First-principles data

At the transition-state theory on CCSD(T)//PBE0-D3(BJ) level, the gas-phase reaction ZnCl(NEtMe) → ZnHCl + MeN=CHMe (remark: not checked against measurements) shows a log10 of the HPL rate constant k∞ in s⁻¹ at 200 °C of -5.7, a log10 of the HPL rate constant k∞ in s⁻¹ at 300 °C of -2.4 and a log10 of the HPL rate constant k∞ in s⁻¹ at 400 °C of 0.0.
At the transition-state theory on ωB97M(2)//PBE0-D3(BJ) level, the gas-phase reaction AsH2(NCO) → AsH + HNCO (remark: not checked against measurements; the products need a change of spin) shows a log10 of the HPL rate constant k∞ in s⁻¹ at 200 °C of -11.0, a log10 of the HPL rate constant k∞ in s⁻¹ at 300 °C of -6.7 and a log10 of the HPL rate constant k∞ in s⁻¹ at 400 °C of -3.6.
At the transition-state theory on r2SCAN-D4//PBE0-D3(BJ) level, the gas-phase reaction GeH3I → GeH2 + HI (remark: not checked against measurements; the saddle lies below the separated products) shows a log10 of the HPL rate constant k∞ in s⁻¹ at 200 °C of -9.2, a log10 of the HPL rate constant k∞ in s⁻¹ at 300 °C of -4.6 and a log10 of the HPL rate constant k∞ in s⁻¹ at 400 °C of -1.6.
According to transition-state theory on CCSD(T)//PBE0-D3(BJ), the gas-phase reaction SnCl3(NEt2) → SnHCl3 + EtN=CHMe (remark: not checked against measurements) has a log10 of the HPL rate constant k∞ in s⁻¹ at 200 °C of -12.3, a log10 of the HPL rate constant k∞ in s⁻¹ at 300 °C of -7.8 and a log10 of the HPL rate constant k∞ in s⁻¹ at 400 °C of -4.6.
According to transition-state theory on r2SCAN-D4//PBE0-D3(BJ), the gas-phase reaction IrHBr2 → IrBr + HBr (remark: not checked against measurements; the saddle lies below the separated products; spin-orbit coupling is treated only roughly) has a log10 of the HPL rate constant k∞ in s⁻¹ at 200 °C of -15.0, a log10 of the HPL rate constant k∞ in s⁻¹ at 300 °C of -9.6 and a log10 of the HPL rate constant k∞ in s⁻¹ at 400 °C of -5.7.
According to transition-state theory on PBE0-D3(BJ), the gas-phase reaction GeH3(NHMe) → GeH2 + MeNH2 (remark: not checked against measurements) has a log10 of the HPL rate constant k∞ in s⁻¹ at 200 °C of -10.8, a log10 of the HPL rate constant k∞ in s⁻¹ at 300 °C of -6.6 and a log10 of the HPL rate constant k∞ in s⁻¹ at 400 °C of -3.7.
According to transition-state theory on ωB97M(2)//PBE0-D3(BJ), the gas-phase reaction Pb(OtBu)2 → Pb(OH)(OtBu) + Me2C=CH2 (remark: not checked against measurements) has a log10 of the HPL rate constant k∞ in s⁻¹ at 200 °C of -13.2, a log10 of the HPL rate constant k∞ in s⁻¹ at 300 °C of -8.5 and a log10 of the HPL rate constant k∞ in s⁻¹ at 400 °C of -5.2.
At the transition-state theory on ωB97M(2)//PBE0-D3(BJ) level, the gas-phase reaction SnH3(NEt2) → SnH3(NHEt) + C2H4 (remark: not checked against measurements) shows a log10 of the HPL rate constant k∞ in s⁻¹ at 200 °C of -15.8, a log10 of the HPL rate constant k∞ in s⁻¹ at 300 °C of -10.7 and a log10 of the HPL rate constant k∞ in s⁻¹ at 400 °C of -7.1.
According to transition-state theory on CCSD(T)//PBE0-D3(BJ), the gas-phase reaction SiH(NMe2)3 → SiH2(NMe2)2 + MeN=CH2 (remark: not checked against measurements) has a log10 of the HPL rate constant k∞ in s⁻¹ at 200 °C of -21.7, a log10 of the HPL rate constant k∞ in s⁻¹ at 300 °C of -15.6 and a log10 of the HPL rate constant k∞ in s⁻¹ at 400 °C of -11.3.
At the transition-state theory on PBE0-D3(BJ) level, the gas-phase reaction ZnMe(NiPr2) → ZnHMe + iPrN=CMe2 (remark: not checked against measurements) shows a log10 of the HPL rate constant k∞ in s⁻¹ at 200 °C of -5.1, a log10 of the HPL rate constant k∞ in s⁻¹ at 300 °C of -1.9 and a log10 of the HPL rate constant k∞ in s⁻¹ at 400 °C of 0.4.
According to transition-state theory on PBE0-D3(BJ), the gas-phase reaction SnH3(NEtMe) → SnH3(NHMe) + C2H4 (remark: not checked against measurements) has a log10 of the HPL rate constant k∞ in s⁻¹ at 200 °C of -14.6, a log10 of the HPL rate constant k∞ in s⁻¹ at 300 °C of -9.8 and a log10 of the HPL rate constant k∞ in s⁻¹ at 400 °C of -6.3.
According to transition-state theory on r2SCAN-D4//PBE0-D3(BJ), the gas-phase reaction SeH(SH) → Se + H2S (remark: not checked against measurements; the saddle lies below the separated products; the products need a change of spin) has a log10 of the HPL rate constant k∞ in s⁻¹ at 200 °C of -4.2, a log10 of the HPL rate constant k∞ in s⁻¹ at 300 °C of -1.0 and a log10 of the HPL rate constant k∞ in s⁻¹ at 400 °C of 1.1.
According to transition-state theory on PBE0-D3(BJ), the gas-phase reaction GaCl2(NMe2) → GaHCl2 + MeN=CH2 (remark: not checked against measurements) has a log10 of the HPL rate constant k∞ in s⁻¹ at 200 °C of -6.9, a log10 of the HPL rate constant k∞ in s⁻¹ at 300 °C of -3.3 and a log10 of the HPL rate constant k∞ in s⁻¹ at 400 °C of -0.8.
According to transition-state theory on ωB97M-V//PBE0-D3(BJ), the gas-phase reaction ZnH(NMe2) → ZnH2 + MeN=CH2 (remark: not checked against measurements) has a log10 of the HPL rate constant k∞ in s⁻¹ at 200 °C of -5.9, a log10 of the HPL rate constant k∞ in s⁻¹ at 300 °C of -2.4 and a log10 of the HPL rate constant k∞ in s⁻¹ at 400 °C of 0.0.
According to transition-state theory on PBE0-D3(BJ)//ωB97M-V, the gas-phase reaction Pb(OiPr)4 → Pb(OH)(OiPr)3 + propene (remark: not checked against measurements) has a log10 of the HPL rate constant k∞ in s⁻¹ at 200 °C of -12.2, a log10 of the HPL rate constant k∞ in s⁻¹ at 300 °C of -7.5 and a log10 of the HPL rate constant k∞ in s⁻¹ at 400 °C of -4.2.
According to transition-state theory on ωB97M-V//PBE0-D3(BJ), the gas-phase reaction Ga(nPr)Cl2 → GaHCl2 + propene (remark: not checked against measurements) has a log10 of the HPL rate constant k∞ in s⁻¹ at 200 °C of -7.4, a log10 of the HPL rate constant k∞ in s⁻¹ at 300 °C of -3.8 and a log10 of the HPL rate constant k∞ in s⁻¹ at 400 °C of -1.3.